Crystal  Symmetry  Theory  Remark  Energy of mixing from TlCuS and TlAgS in the P4/nmm structure [meV/atom]
Tl2CuAgS2  P-4m2  hybrid DFT (HSE06)  doubtful: it includes the strain energy of another functional's geometry  38.19